Computed values

Compound; Space group; Functional; Elastic constant (C11) [GPa]; Elastic constant (C12) [GPa]; Elastic constant (C13) [GPa]; Elastic constant (C33) [GPa]; Elastic constant (C44) [GPa]; Elastic constant (C66) [GPa]
Co-Rh compound CoRh8; I4/mmm; r2SCAN meta-GGA; 484; 119; 197; 407; 182; 105